Calculated properties

Compound, Symmetry, Functional, Theoretical least direct gap [eV]
Cs2NaAlF6, Fm-3m, r2SCAN, 8.03